First-principles data

1. InAlN2 in R3m, (11-20) surface, 9.9 Å film: r2SCAN surface energy 1.6 J/m²
2. tetragonal AgFeAs(001) surface in P4/nmm, 12.2 Å thick film: LDA (remark: doubtful) density of states within about 0.2 eV of the Fermi level 0.477 states/eV per atom
3. orthorhombic Pt₂GeSi in Pmn2₁: PBE volume 16 Å³ per atom
4. tetragonal ZrO₂: HSE06@PBE calculated widest gap near the Fermi level 6.085 eV, calculated gap between filled and empty levels 6.085 eV [lab value: band gap 5.8 eV (tetragonal)]